HSE06 hybrid DFT run on sellaite (F2Mg), Pt_Mg defect (remark: this charge state isn't settled) finished: shortest Pt–F bond length, q = +2 = 1.92 Å, Pt displacement from the ideal lattice site, charge state +2 = 0.00 Å, shortest Pt–F bond length, q = +1 = 1.97 Å, Pt displacement from the ideal lattice site, charge state +1 = 0.00 Å, shortest Pt–F bond length, q = 0 = 2.14 Å, Pt displacement from the ideal lattice site, charge state 0 = 0.00 Å